DFT results

* Al4RhMg2Ge2 in C2/m, no. 12, neutral native Rh interstitial, 36-atom cell: DFT-HSE06 N(E) within ~0.4 eV of EF 0.150 states/eV per atom